With r²SCAN on HSE06 geometries, we obtain for Cl on O's site next to interstitial H in monoclinic ZrO2 (P21/c) (charge -1, spin 1/2, on the O site with 3 Zr at a mean 2.09 Å, about C1 symmetry, nucleus: Zr with 6 O at 2.04 to 2.38 Å, 1 H at 2.11 Å and 1 Cl at 2.73 Å, 3.56 Å from the atom with the most spin) (remark: hardly checked against measurements for such a metal; much of the isotropic part may be the PAW potential's error; the isotropic part is numerically unsure by about 3 MHz; the orbital term is left out, and may be large; the isotropic part lacks core polarization; in a test radical the isotropic part was over 25% off the all-electron value) a ⁹¹Zr Fermi contact term A_iso of 5.68 MHz.
Calculations on a La–H defect pair (La_Zr–Hᵢ) in ordered Hf₀.₅Zr₀.₅O₂ (Pc) (polar orthorhombic phase, Hf and Zr in alternate (001) planes, charge +1, spin 1/2, about C1 symmetry, nucleus: Zr with 7 O at 2.02 to 2.27 Å, 2.12 Å from the atom with the most spin) with PBEsol on HSE06 geometries (remark: a lower, rearranged state exists; the isotropic part is numerically unsure by about 3 MHz; the isotropic part lacks core polarization) yield a ⁹¹Zr Fermi contact term A_iso of 11.2 MHz.
With DD-PBE0 on HSE06 geometries, we obtain for a Zr-on-Al substitution in AlN (aluminium nitride) (charge -1, spin 1, about C3v symmetry, nucleus: Zr with 5 N at 2.14 to 2.66 Å, part of the defect and with the most spin) (remark: hardly checked against measurements for such a metal; much of the isotropic part may be the PAW potential's error; the isotropic part is numerically unsure by about 3 MHz; the orbital term is left out, and may be large; the isotropic part lacks core polarization) a ⁹¹Zr Fermi contact term A_iso of 85.1 MHz.
Calculations on a La–vacancy defect pair (La_Zr–Va_O) in zircon (ZrSiO₄) (charge 0, spin 1/2, about Cs symmetry, nucleus: Zr with 8 O at 2.10 to 2.28 Å, 3.64 Å from the atom with the most spin) with DD-PBE0 on HSE06 geometries (remark: this charge is never the stable one; the isotropic part is numerically unsure by about 3 MHz; the isotropic part lacks core polarization) yield a ⁹¹Zr Fermi contact term A_iso of -15.8 MHz.
With PBEsol on HSE06 geometries, we obtain for a Ti–Zr defect pair (Ti_Hf–Zr_Hf) in o-hafnium dioxide (Pca2₁) (charge +1, spin 1/2, about C1 symmetry, nucleus: Zr with 7 O at 2.01 to 2.51 Å, part of the defect, 4.68 Å from the atom with the most spin) (remark: hardly checked against measurements for such a metal; a lower, rearranged state exists; the isotropic part is numerically unsure by about 3 MHz; the electron may be partly the host's own; the isotropic part lacks core polarization) a ⁹¹Zr Fermi contact term A_iso of 0.58 MHz.